Calculations on Sr at the Ga position in cubic AlAs8Ga7 (F-43m) (an ordered alloy, on the 24g site with 4 As neighbours at a mean 2.46 Å) with hybrid DFT (HSE06) yield a distance from the Sr atom to its nearest neighbour, As (charge 0) of 2.83 Å, a displacement of the Sr atom from the lattice site (charge 0) of 0.84 Å, a distance from the Sr atom to its nearest neighbour, As (charge -1) of 2.84 Å and a displacement of the Sr atom from the lattice site (charge -1) of 0.62 Å.